Simulation summary

When Ge replacing Al (Ge(Al)) (site 2 of 2) in InGaAl2N4 in Pm (site fraction 1/8) is calculated with PBEsol+D3 (remark: doubtful: it includes the strain energy of another functional's geometry), the substitution energy is 3.51 eV.